Simulation summary

At the DFT (PBEsol) level, the neutral point defect Li_i in YPaO4 [I41/amd, tetragonal] (24-atom cell) (remark: doubtful: the moment doesn't fit the electron count, so bands are partly filled on this k-mesh) shows a computed maximum bandgap in the neighbourhood of the Fermi energy of 3.068 eV and a computed gap between the highest occupied and lowest unoccupied levels of 0.000 eV. According to optB88-vdW, the neutral point defect Al_i in In2Ga3AlN6 [Cm, monoclinic] (36-atom cell) has a computed maximum bandgap in the neighbourhood of the Fermi energy of 0.462 eV and a computed gap between the highest occupied and lowest unoccupied levels of 0.000 eV. At the RPBE level, the point defect Ge_Si in ordered MgSn0.5Si0.5O3 [R3, rhombohedral] (1 in 7) shows a computed maximum bandgap in the neighbourhood of the Fermi energy of 3.731 eV and a computed gap between the highest occupied and lowest unoccupied levels of 3.731 eV. At the AM05 level, ordered AlP0.4As0.6 [I-4m2, tetragonal] shows a computed maximum bandgap in the neighbourhood of the Fermi energy of 1.367 eV and a computed gap between the highest occupied and lowest unoccupied levels of 1.367 eV.